Simulation summary

PBEsol ΔSCF on r²SCAN+rVV10 geometries run on clean, distorted cubic TaN(100) surface, surface Ta atom (bonded to 5 N, and to Cl of the adsorbate; 0.6 Å below the adsorbate-free surface's top heavy atom) beside reacted ClF3 (split into Cl (on Ta) and 3 × F (on Ta)), coverage 0.65 per nm² (remark: its lab check passed, but had no case like this; the thin slab distorts; the surface is metastable, as it has a lower form; the slab is probably too thin, so it may be 0.4 eV off; its calibration, in a metal, may not carry over; other products may be lower) finished: E_B(Ta 4f7/2) (E_F = 0, calibrated to one experimental line) = 23.97 eV
r²SCAN ΔSCF on r²SCAN+rVV10 geometries run on bare Ta(110), surface Ta atom (bonded to H and 10 Ta; level with the adsorbate-free surface's top heavy atom; one of 2 alike) beside reacted H2O (split into OH (on Ta) and H (on Ta)), coverage 0.81 per nm² (remark: other products may be lower) finished: E_B(Ta 4f7/2) (E_F = 0, calibrated to one experimental line) = 22.03 eV, Ta 4f7/2 core-level shift with respect to the substrate line = 0.46 eV, initial-state component of the Ta 4f7/2 binding energy shift with respect to the substrate line = 0.57 eV, final-state (screening) contribution to the Ta 4f7/2 binding energy shift from the substrate line = -0.11 eV